At the SCAN+rVV10 level, an isolated sheet of In3Se4 shows a mean density of states in a window of roughly ±0.4 eV centred on E_F of 0.174 states/eV per atom. At the r2SCAN level, a C dopant on a N site (C_N) (next to 4 Hf and 2 W) in HfW3N2 [P4mm, No. 99] (substituted fraction x = 1/8) shows a mean density of states in a window of roughly ±0.4 eV centred on E_F of 0.316 states/eV per atom. According to HSE06+D3(BJ), SbAs [Imm2] (remark: doubtful) has a mean density of states in a window of roughly ±0.4 eV centred on E_F of 0.078 states/eV per atom. At the LDA level, Zr substituting for In in Bi2Te3-type In2Te3 [R-3m] (1 in 14) shows a mean density of states in a window of roughly ±0.4 eV centred on E_F of 0.378 states/eV per atom.